formula  symmetry  functional  remark  enthalpy of formation [eV per atom]
RuIr7  Fm-3m  TM  -  -0.02
HfPt4  I4/m  AM05  doubtful: it includes the strain energy of another functional's geometry  -0.74
MgCu2GeTe3Se  Cm  revTPSS  doubtful: it includes the strain energy of another functional's geometry  -0.26
zircon-type ScPO4  I4_1/amd  DFT (PBEsol)  -  -3.00
ZrMo2O8  P-3m1  optB88-vdW  doubtful: it relaxed to a cell whose proportions differ from the given one's by over 8%  -2.62
NbVB8  C2/m  hybrid DFT (HSE06)  -  -0.19
NaInBr4  I-4  r2SCAN+rVV10  -  -1.40
Cs2PdH4  P4_2/mnm  SOGGA  doubtful: it includes the strain energy of another functional's geometry  -0.29
Sc3O  P6_322  r2SCAN+rVV10  -  -1.61
Hg2Al3GaSe4  Cm  DFT (r2SCAN)  -  -0.61
Sc4Zn3Mg  R-3m  PET-MAD-S 1.6 (machine-learned potential)  -  -0.33
GaAl5P5As  Cm  PET-OMAD-S (machine-learned potential)  -  -0.52